Calculated properties

1. F6MoSn (P-1): r2SCAN+U sizes of spin moments (with spin-orbit coupling, Mo) 1.10 μB
2. Rb2Cr2US6 (C2/m): r2SCAN+rVV10 sizes of spin moments (with spin-orbit coupling, Cr) 2.83 μB, sizes of spin moments (with spin-orbit coupling, U) 1.74 μB, net spin moment (with spin-orbit coupling) 7.88 μB per formula unit
3. Te8Ti3V (R-3m): r2SCAN+rVV10 sizes of spin moments (with spin-orbit coupling, V) 1.78 μB, net spin moment (with spin-orbit coupling) 1.64 μB per formula unit
4. Ge5TiU3 (P63/mcm): r²SCAN sizes of spin moments (with spin-orbit coupling, U) 1.85 μB, sizes of spin moments (with spin-orbit coupling, Ti) 0.17 μB, net spin moment (with spin-orbit coupling) 1.87 μB per formula unit